## Hf₀.₅Zr₀.₅O₂ (polar orthorhombic Pca2₁) doped with Ca on 3.12% of the cation sublattice and charge-balanced by vacancies on 1.56% of O sites, clamped to the polar phase's (001) plane at -3% biaxial strain, in its own lowest orientation, one quasi-random Zr16Hf15CaO63 cell
r2SCAN+rVV10 results
effective CN of Ca: 5.9
average bond length of Ca: 2.288 Å
effective CN of Hf: 6.7
average bond length of Hf: 2.120 Å
effective CN of Zr: 6.6
average bond length of Zr: 2.134 Å

## t-HfO₂:Ca (P42/nmc) with 3.12% Ca on the cation sublattice and 1.56% charge-compensating V_O on the O sublattice, clamped to the polar phase's (001) plane at -3% biaxial strain, in its own lowest orientation, one quasi-random Hf31CaO63 cell
r2SCAN+rVV10 results
effective CN of Ca: 6.6
average bond length of Ca: 2.296 Å
effective CN of Hf: 6.5
average bond length of Hf: 2.117 Å
effective CN of O: 3.3
average bond length of O: 2.120 Å

## ZrO₂:Ca (3.12 cat%) in the monoclinic P21/c phase with compensating V_O on 1.56% of sites, clamped to the polar phase's (001) plane at +2% biaxial strain, in its own lowest orientation, one quasi-random Zr31CaO63 cell
r2SCAN+rVV10 results
effective CN of Ca: 5.9
average bond length of Ca: 2.273 Å
effective CN of Zr: 6.6
average bond length of Zr: 2.137 Å
effective CN of O: 3.4
average bond length of O: 2.142 Å